| formula | symmetry | case | method | theoretical band gap [eV] |
|---|---|---|---|---|
| SnPt₂S₃Se₃ | P3m1 | uniaxially strained by -0.75% along [112̄0] | rev-vdW-DF2 | 0.19 |